First-principles data

r²SCAN predicts that MgZnO₂ in P3m1 (under 10 GPa) has a cell volume per atom of 11 Å³/atom. PET-OMat-S (machine-learned potential) predicts that Sc₃AlN₄ in Cmmm has a cell volume per atom of 11 Å³/atom. PBEsol predicts that NaH₂OCl in Cmcm (under 1.5 GPa) has a cell volume per atom of 13 Å³/atom. GFN1-xTB (tight binding) gives Sn3Ge5 in P3m1 (at 0.5 GPa) a cell volume per atom of 27 Å³/atom.